Calculated properties

At the r2SCAN level, LaIrSe3 in Pnma shows a formation energy of -1.2 eV/atom.

At the PBE level, tetragonal AgPO3 in No. 98 shows a formation energy of -1.5 eV/atom.

According to r2SCAN+U, monoclinic RbCo2F7 in No. 13 has a formation energy of -2.4 eV/atom.

According to r2SCAN, Hf5TaOs3Cu in P4/nmm has a formation energy of -0.4 eV/atom.

At the r2SCAN level, monoclinic Na3Fe4O8 in No. 12 shows a formation energy of -1.7 eV/atom.

According to r2SCAN, Li2TiS3 in C2/m has a formation energy of -1.6 eV/atom.

At the PBE level, cubic Sc4Os7Ge6 in No. 229 shows a formation energy of -0.4 eV/atom.

At the r2SCAN+U level, orthorhombic NaCrF3 in No. 62 shows a formation energy of -2.8 eV/atom.

According to r2SCAN, monoclinic Th(TeO3)2 in No. 14 has a formation energy of -2.1 eV/atom.

According to r2SCAN, tetragonal TlCrF3 in No. 140 has a formation energy of -2.4 eV/atom.

According to r2SCAN, NbMn2Co4Si in P4/mmm has a formation energy of -0.3 eV/atom.

At the r2SCAN level, monoclinic HgRh2SnSe4 in No. 10 shows a formation energy of -0.3 eV/atom.

According to r2SCANh, monoclinic NaMgAlN2 in No. 10 has a formation energy of -0.9 eV/atom.

According to r2SCAN, tetragonal Lu5IrPb2 in No. 140 has a formation energy of -0.7 eV/atom.

According to r2SCAN, monoclinic Sr3Cd2As4 in No. 12 has a formation energy of -1.0 eV/atom.

According to r2SCAN, monoclinic SrCa(CO3)2 in No. 4 has a formation energy of -2.4 eV/atom.